An O atom (neighbours Ga at 1.87 Å (which has 4 O), Ga at 1.94 Å (4 O), Ga at 2.22 Å (6 O); H at 1.86 Å; 1.86 Å from the defect) with the most spin in its sphere at interstitial H (charge 0; as H on metal; nearest metals Ga at 1.8 Å, Ga at 2.3 Å, Ga at 2.7 Å, Ga at 3.0 Å and Ga at 3.0 Å) in amorphous Ga2O3 was studied in HSE06 on r2SCAN geometries (remark: a learned potential made the glass; this form is never the stable one in HSE06), where its atomic s spin population ρ_s in the PAW sphere equals 0.013 electrons and its p-electron spin moment of the atom within its PAW sphere equals 0.321 electrons. Within HSE06 on r2SCAN geometries, an In atom (neighbours O at 2.07, 2.13, 2.26 and 2.29 Å; nearest metal Zn at 2.93 Å; 1.61 Å from the defect) with the most spin in its sphere at an O vacancy (charge +1; the missing O was bonded to 3 In and 1 Ga; nearest metals In at 1.6 Å, Ga at 2.0 Å, In at 2.5 Å, In at 2.7 Å and Zn at 3.3 Å) in amorphous phase of In-Ga-Zn-O with 3:2:1 cation stoichiometry (remark: a learned potential made the glass; it may ionize in a larger cell; this form is never the stable one in HSE06) is found to have an atomic s spin population ρ_s in the PAW sphere of 0.114 electrons, a p-electron spin moment of the atom within its PAW sphere of 0.025 electrons and a spin-up minus spin-down d occupation in the atom's PAW sphere of 0.001 electrons. An H atom (neighbours Ga at 1.64 Å (which has 4 O), Zn at 2.02 Å (3 O); nearest O at 2.68 and 2.77 Å) at an O vacancy holding one H (charge 0; as H on metal; the missing O was bonded to 2 Ga and 1 Zn; nearest metals Ga at 1.7 Å, Zn at 2.0 Å, Ga at 2.8 Å, Ga at 3.3 Å and Ga at 3.3 Å) in amorphous phase of In-Ga-Zn-O with 1:3:2 cation stoichiometry was studied in DFT (r2SCAN) (remark: a learned potential made the glass; it may ionize in a larger cell; this form is never the stable one in HSE06), where its atomic s spin population ρ_s in the PAW sphere equals 0.002 electrons. Within HSE06 on r2SCAN geometries, an In atom (neighbours O at 2.13, 2.17, 2.18, 2.25, 2.32 and 2.50 Å; nearest metal Zn at 3.06 Å; 4.35 Å from the defect) at an O vacancy (charge +1; the missing O was bonded to 1 In, 1 Ga and 2 Zn; nearest metals Zn at 1.6 Å, Ga at 1.9 Å, Zn at 2.3 Å, In at 3.0 Å and Ga at 3.2 Å) in amorphous-phase InGaZnO4 (remark: a learned potential made the glass; the structure isn't a minimum in HSE06; this form is never the stable one in HSE06) is found to have an atomic s spin population ρ_s in the PAW sphere of 0.002 electrons, a p-electron spin moment of the atom within its PAW sphere of 0.000 electrons and a spin-up minus spin-down d occupation in the atom's PAW sphere of 0.000 electrons. An O atom (neighbours Zn at 2.03 Å (which has 4 O), In at 2.14 Å (5 O), In at 2.15 Å (6 O), In at 2.26 Å (4 O); 3.28 Å from the defect) at an O vacancy holding one H (charge 0; as H on metal; the missing O was bonded to 2 In, 1 Ga and 1 Zn; nearest metals In at 1.7 Å, Zn at 1.9 Å, Ga at 2.5 Å, In at 2.7 Å and Zn at 3.9 Å) in amorphous In-Ga-Zn oxide (In:Ga:Zn = 1:2:1) was studied in HSE06 on r2SCAN geometries (remark: a learned potential made the glass; this form is never the stable one in HSE06), where its atomic s spin population ρ_s in the PAW sphere equals 0.007 electrons and its p-electron spin moment of the atom within its PAW sphere equals 0.050 electrons. A Zn atom (neighbours O at 1.94, 1.96, 1.99 and 2.11 Å; nearest metal Zn at 2.89 Å; 3.43 Å from the defect) at interstitial H (charge 0; as H on metal; nearest metals Zn at 1.7 Å, Zn at 1.7 Å, Ga at 2.9 Å, Zn at 3.0 Å and Zn at 3.1 Å) in a-GaZnO (Ga:Zn = 1:5) was studied in HSE06 on r2SCAN geometries (remark: a learned potential made the glass; the structure isn't a minimum in HSE06; this form is never the stable one in HSE06), where its atomic s spin population ρ_s in the PAW sphere equals -0.002 electrons, its p-electron spin moment of the atom within its PAW sphere equals -0.001 electrons and its spin-up minus spin-down d occupation in the atom's PAW sphere equals 0.005 electrons. Within HSE06 on r2SCAN geometries, a Zn atom (neighbours O at 1.92, 1.97, 1.99 and 2.03 Å; H at 2.02 Å; nearest metal Zn at 2.94 Å; 2.02 Å from the defect) at interstitial H (charge 0; as H on metal; nearest metals Zn at 1.8 Å, Zn at 2.0 Å, In at 2.4 Å, Zn at 2.6 Å and In at 3.0 Å) in amorphous phase of In-Ga-Zn-O with 1:1:4 cation stoichiometry (remark: a learned potential made the glass; the structure isn't a minimum in HSE06; this form is never the stable one in HSE06) is found to have an atomic s spin population ρ_s in the PAW sphere of -0.006 electrons, a p-electron spin moment of the atom within its PAW sphere of -0.002 electrons and a spin-up minus spin-down d occupation in the atom's PAW sphere of 0.029 electrons. An In atom (neighbours O at 2.01, 2.07 and 2.17 Å; nearest metal Zn at 3.36 Å; 1.79 Å from the defect) with the most spin in its sphere at an O vacancy (charge +1; the missing O was bonded to 3 In; nearest metals In at 1.8 Å, In at 2.0 Å, In at 2.2 Å, In at 3.6 Å and In at 3.6 Å) in amorphous In-Zn oxide (In:Zn = 5:1) was studied in HSE06 on r2SCAN geometries (remark: a learned potential made the glass; this form is never the stable one in HSE06), where its atomic s spin population ρ_s in the PAW sphere equals 0.099 electrons, its p-electron spin moment of the atom within its PAW sphere equals 0.083 electrons and its spin-up minus spin-down d occupation in the atom's PAW sphere equals 0.005 electrons. Within LAK on r2SCAN geometries, an O atom (neighbours Zn at 1.98 Å (which has 4 O), Zn at 2.01 Å (4 O), In at 2.15 Å (5 O), In at 2.33 Å (4 O); 3.18 Å from the defect) at an O vacancy (charge +1; the missing O was bonded to 1 In and 3 Zn; nearest metals Zn at 1.9 Å, Zn at 2.5 Å, In at 2.5 Å, Zn at 2.7 Å and Zn at 3.0 Å) in amorphous In-Zn oxide (In:Zn = 1:2) (remark: a learned potential made the glass; this form is never the stable one in HSE06) is found to have an atomic s spin population ρ_s in the PAW sphere of 0.010 electrons and a p-electron spin moment of the atom within its PAW sphere of 0.096 electrons. An O atom (neighbours Zn at 1.90 Å (which has 3 O), Zn at 2.00 Å (4 O), In at 2.05 Å (4 O); 2.77 Å from the defect) at an O vacancy holding one H (charge 0; as H on metal; the missing O was bonded to 1 In and 3 Zn; nearest metals Zn at 1.9 Å, Zn at 2.0 Å, In at 2.2 Å, Zn at 2.2 Å and Zn at 3.1 Å) in amorphous phase of In-Ga-Zn-O with 5:1:6 cation stoichiometry was studied in LAK on r2SCAN geometries (remark: a learned potential made the glass; it may ionize in a larger cell; this form is never the stable one in HSE06), where its atomic s spin population ρ_s in the PAW sphere equals 0.006 electrons and its p-electron spin moment of the atom within its PAW sphere equals 0.022 electrons. An In atom (neighbours O at 2.03, 2.07, 2.16, 2.19 and 2.21 Å; nearest metal Ga at 2.96 Å; 2.46 Å from the defect) at an O vacancy (charge +1; the missing O was bonded to 4 In; nearest metals In at 2.1 Å, In at 2.2 Å, In at 2.4 Å, In at 2.5 Å and Ga at 3.4 Å) in a-InGaO (In:Ga = 2:1) was studied in LAK on r2SCAN geometries (remark: a learned potential made the glass; it may ionize in a larger cell; this form is never the stable one in HSE06), where its atomic s spin population ρ_s in the PAW sphere equals 0.006 electrons, its p-electron spin moment of the atom within its PAW sphere equals 0.003 electrons and its spin-up minus spin-down d occupation in the atom's PAW sphere equals 0.001 electrons. An In atom (neighbours O at 2.08, 2.15, 2.17, 2.17 and 2.25 Å; nearest metal Zn at 3.04 Å; 5.01 Å from the defect) at an O vacancy (charge +1; the missing O was bonded to 1 In and 2 Zn; nearest metals In at 2.0 Å, Zn at 2.5 Å, Zn at 2.9 Å, Zn at 2.9 Å and Zn at 3.0 Å) in amorphous phase of In-Ga-Zn-O with 1:3:6 cation stoichiometry was studied in LAK on r2SCAN geometries (remark: a learned potential made the glass; it may ionize in a larger cell; this form is never the stable one in HSE06), where its atomic s spin population ρ_s in the PAW sphere equals 0.008 electrons, its p-electron spin moment of the atom within its PAW sphere equals 0.006 electrons and its spin-up minus spin-down d occupation in the atom's PAW sphere equals 0.001 electrons. An H atom (neighbours Zn at 1.61 Å (which has 3 O), Zn at 1.68 Å (3 O); nearest O at 2.61 and 2.89 Å) at an O vacancy holding one H (charge 0; as H on metal; the missing O was bonded to 1 Ga and 3 Zn; nearest metals Ga at 2.0 Å, Zn at 2.0 Å, Zn at 2.3 Å, Zn at 2.6 Å and Ga at 3.5 Å) in a-GaZnO (Ga:Zn = 1:2) was studied in DFT (r2SCAN) (remark: a learned potential made the glass; this form is never the stable one in HSE06), where its atomic s spin population ρ_s in the PAW sphere equals 0.006 electrons. Within HSE06 on r2SCAN geometries, an O atom (neighbours Ga at 1.85 Å (which has 4 O), Ga at 1.85 Å (3 O), Zn at 1.96 Å (4 O); 3.36 Å from the defect) at an O vacancy (charge +1; the missing O was bonded to 3 Ga; nearest metals Ga at 1.8 Å, Ga at 2.0 Å, Ga at 2.1 Å, Zn at 3.3 Å and Zn at 3.6 Å) in a-GaZnO (Ga:Zn = 1:1) (remark: a learned potential made the glass; this form is never the stable one in HSE06) is found to have an atomic s spin population ρ_s in the PAW sphere of 0.008 electrons and a p-electron spin moment of the atom within its PAW sphere of 0.063 electrons. Within LAK on r2SCAN geometries, a Zn atom (neighbours O at 1.94, 1.95, 1.97 and 2.06 Å; nearest metal In at 3.06 Å; 2.56 Å from the defect) at an O vacancy holding one H (charge 0; as H on metal; the missing O was bonded to 2 In, 1 Ga and 1 Zn; nearest metals In at 1.7 Å, In at 1.8 Å, Ga at 2.5 Å, Zn at 2.6 Å and Zn at 3.2 Å) in amorphous phase of In-Ga-Zn-O with 2:1:3 cation stoichiometry (remark: a learned potential made the glass; this form is never the stable one in HSE06) is found to have an atomic s spin population ρ_s in the PAW sphere of -0.002 electrons, a p-electron spin moment of the atom within its PAW sphere of -0.002 electrons and a spin-up minus spin-down d occupation in the atom's PAW sphere of 0.005 electrons. An In atom (neighbours O at 2.07, 2.10, 2.15, 2.16 and 2.17 Å; nearest metal Zn at 2.97 Å; 5.2 Å from the defect) at an O vacancy (charge +1; the missing O was bonded to 2 In and 2 Zn; nearest metals Zn at 2.0 Å, Zn at 2.0 Å, In at 2.5 Å, In at 2.7 Å and Zn at 2.8 Å) in amorphous phase of In-Ga-Zn-O with 5:1:3 cation stoichiometry was studied in DFT (r2SCAN) (remark: a learned potential made the glass; it may ionize in a larger cell; this form is never the stable one in HSE06), where its atomic s spin population ρ_s in the PAW sphere equals 0.003 electrons, its p-electron spin moment of the atom within its PAW sphere equals 0.002 electrons and its spin-up minus spin-down d occupation in the atom's PAW sphere equals 0.000 electrons. Within DFT (r2SCAN), a Ga atom (neighbours O at 1.89, 1.90, 1.92, 2.04 and 2.07 Å; nearest metal Ga at 2.93 Å; 4.33 Å from the defect) at an O vacancy (charge +1; the missing O was bonded to 3 Ga; nearest metals Ga at 1.8 Å, Ga at 2.0 Å, Ga at 2.3 Å, Ga at 3.2 Å and Ga at 3.7 Å) in a-GaZnO (Ga:Zn = 5:1) (remark: a learned potential made the glass; this form is never the stable one in HSE06) is found to have an atomic s spin population ρ_s in the PAW sphere of 0.003 electrons, a p-electron spin moment of the atom within its PAW sphere of 0.003 electrons and a spin-up minus spin-down d occupation in the atom's PAW sphere of 0.001 electrons. Within HSE06 on r2SCAN geometries, an O atom (neighbours Ga at 1.86 Å (which has 4 O), Ga at 1.91 Å (4 O), Ga at 1.94 Å (3 O); 2.65 Å from the defect) at an O vacancy (charge +1; the missing O was bonded to 2 In and 1 Ga; nearest metals Ga at 1.8 Å, In at 2.5 Å, In at 2.5 Å, Zn at 2.9 Å and Ga at 3.0 Å) in amorphous phase of In-Ga-Zn-O with 2:3:1 cation stoichiometry (remark: a learned potential made the glass; it may ionize in a larger cell; this form is never the stable one in HSE06) is found to have an atomic s spin population ρ_s in the PAW sphere of 0.009 electrons and a p-electron spin moment of the atom within its PAW sphere of 0.038 electrons. An In atom (neighbours O at 2.09, 2.11, 2.11, 2.19 and 2.19 Å; nearest metal Zn at 3.00 Å; 2.99 Å from the defect) at interstitial H (charge 0; as H on metal; nearest metals Zn at 1.7 Å, Zn at 1.8 Å, In at 3.0 Å, In at 3.1 Å and Zn at 3.2 Å) in a-InZnO (In:Zn = 1:1) was studied in HSE06 on r2SCAN geometries (remark: a learned potential made the glass; the structure isn't a minimum in HSE06; this form is never the stable one in HSE06), where its atomic s spin population ρ_s in the PAW sphere equals -0.002 electrons, its p-electron spin moment of the atom within its PAW sphere equals -0.002 electrons and its spin-up minus spin-down d occupation in the atom's PAW sphere equals -0.001 electrons. An O atom (neighbours In at 2.11 Å (which has 4 O), Zn at 2.18 Å (4 O), Zn at 2.23 Å (5 O), In at 2.28 Å (5 O); 2.64 Å from the defect) at an O vacancy (charge +1; the missing O was bonded to 2 In and 1 Ga; nearest metals Ga at 1.8 Å, In at 2.2 Å, In at 2.2 Å, Ga at 3.3 Å and Ga at 3.5 Å) in amorphous In-Ga-Zn oxide (In:Ga:Zn = 1:1:2) was studied in DFT (r2SCAN) (remark: a learned potential made the glass; it may ionize in a larger cell; this form is never the stable one in HSE06), where its atomic s spin population ρ_s in the PAW sphere equals 0.007 electrons and its p-electron spin moment of the atom within its PAW sphere equals 0.048 electrons. Within DFT (r2SCAN), an H atom (neighbours Zn at 1.86 Å (which has 3 O), In at 1.93 Å (5 O), In at 2.23 Å (5 O); nearest O at 2.35 and 2.56 Å) at an O vacancy holding one H (charge 0; as H on metal; the missing O was bonded to 2 In and 2 Zn; nearest metals Zn at 1.9 Å, In at 2.1 Å, In at 2.3 Å, Zn at 2.4 Å and Ga at 2.7 Å) in amorphous phase of In-Ga-Zn-O with 2:1:2 cation stoichiometry (remark: a learned potential made the glass; it may ionize in a larger cell; this form is never the stable one in HSE06) is found to have an atomic s spin population ρ_s in the PAW sphere of -0.001 electrons. An O atom (neighbours Ga at 1.89 Å (which has 3 O), Ga at 1.92 Å (4 O), In at 2.24 Å (6 O); 2.03 Å from the defect) at an O vacancy holding one H (charge 0; as H on metal; the missing O was bonded to 3 Ga; nearest metals Ga at 1.6 Å, Ga at 1.9 Å, Ga at 2.3 Å, Ga at 3.4 Å and Ga at 3.6 Å) in a-InGaO (In:Ga = 1:5) was studied in DFT (r2SCAN) (remark: a learned potential made the glass; this form is never the stable one in HSE06), where its atomic s spin population ρ_s in the PAW sphere equals 0.007 electrons and its p-electron spin moment of the atom within its PAW sphere equals 0.067 electrons. A Zn atom (neighbours O at 1.92, 1.94, 1.98 and 2.08 Å; nearest metal Ga at 2.90 Å; 6.51 Å from the defect) at an O vacancy holding one H (charge 0; as H on metal; the missing O was bonded to 2 Ga and 1 Zn; nearest metals Zn at 1.6 Å, Ga at 1.9 Å, Ga at 2.2 Å, Zn at 3.3 Å and Zn at 3.6 Å) in a-GaZnO (Ga:Zn = 2:1) was studied in LAK on r2SCAN geometries (remark: a learned potential made the glass; this form is never the stable one in HSE06), where its atomic s spin population ρ_s in the PAW sphere equals 0.002 electrons, its p-electron spin moment of the atom within its PAW sphere equals 0.002 electrons and its spin-up minus spin-down d occupation in the atom's PAW sphere equals 0.002 electrons. Within DFT (r2SCAN), an O atom (neighbours Ga at 1.82 Å (which has 4 O), Ga at 1.85 Å (4 O), Zn at 1.90 Å (3 O); 2.76 Å from the defect) at an O vacancy holding two H (charge +1; as H2; the missing O was bonded to 1 In and 2 Ga; nearest metals Ga at 2.1 Å, In at 2.5 Å, Ga at 2.6 Å, Ga at 2.9 Å and Ga at 3.4 Å) in amorphous phase of In-Ga-Zn-O with 1:4:1 cation stoichiometry (remark: a learned potential made the glass; this form is never the stable one in HSE06) is found to have an atomic s spin population ρ_s in the PAW sphere of 0.003 electrons and a p-electron spin moment of the atom within its PAW sphere of 0.045 electrons.